| Formula | System | Theory | Remark | net Ru growth per cycle at 100 °C [atoms/nm²] |
|---|---|---|---|---|
| Ru growth on Ru(0001) by thermal ALD, half-cycle A: Ru₃(CO)₁₂, half-cycle B: O₂ | doses: 10 Pa for 2 s then 100 Pa for 10 s, with 5 s purges | a mean-field microkinetic model on r²SCAN+rVV10//rev-vdW-DF2 (worse than guessing on published processes) | this model missed its lab check; the model has no sink for the precursor's carbon, so any that stays limits growth; self-limited growth | 4.0 |